Calculated properties

Zr$_{8}$NiRuGa$_{2}$ (P422, #89) by DFT (r2SCAN) => D$_{calc}$ 7.175 g/cm³, mean NN distance 2.745 Å, length of lattice vector a 6.602 Å, unit-cell edge length c 5.464 Å, avg. NN distance at the Ru site (10 neighbors) 2.766 Å
Li$_{3}$MgCd$_{4}$ (P$\bar{4}$m2, #115) by DFT (r2SCAN) => D$_{calc}$ 5.437 g/cm³, mean NN distance 2.881 Å, length of lattice vector a 4.689 Å, unit-cell edge length c 6.872 Å, avg. NN distance at the Cd site (10 neighbors) 2.987 Å
CuCd$_{2}$ScTe$_{4}$ (Ama2, #40) by hybrid DFT (HSE06) => D$_{calc}$ 5.298 g/cm³, mean NN distance 2.685 Å, length of lattice vector a 9.125 Å, b lattice parameter 9.030 Å, unit-cell edge length c 12.84 Å
Hf4TiSSe9 (P3m1) by r2SCAN+D3(BJ) => D$_{calc}$ 6.863 g/cm³, mean NN distance 2.628 Å, length of lattice vector a 3.704 Å, unit-cell edge length c 30.65 Å, avg. NN distance at the Ti site (6 neighbors) 2.538 Å
Ca5Al4Sn (P4/mmm) by DFT (r2SCAN) => D$_{calc}$ 2.718 g/cm³, mean NN distance 3.209 Å, length of lattice vector a 3.738 Å, unit-cell edge length c 18.67 Å, avg. NN distance at the Al site (14 neighbors) 3.428 Å
Ti$_{3}$VC$_{2}$P$_{2}$ (P$\bar{3}$m1, #164) by DFT (r2SCAN) => D$_{calc}$ 4.790 g/cm³, mean NN distance 2.221 Å, length of lattice vector a 3.155 Å, unit-cell edge length c 22.57 Å
CH$_{7}$P$_{7}$Se$_{4}$ (Pc, #7) by r2SCAN+D3(BJ) => D$_{calc}$ 2.604 g/cm³, mean NN distance 1.681 Å, length of lattice vector a 4.208 Å, b lattice parameter 8.503 Å, unit-cell edge length c 20.11 Å, cell angle beta (conventional cell) 102.0 °
Mo$_{2}$Ge$_{3}$ (C2/m, #12) by DFT (r2SCAN) => D$_{calc}$ 8.876 g/cm³, mean NN distance 2.631 Å, length of lattice vector a 8.668 Å, b lattice parameter 3.234 Å, unit-cell edge length c 6.584 Å, cell angle beta (conventional cell) 123.8 °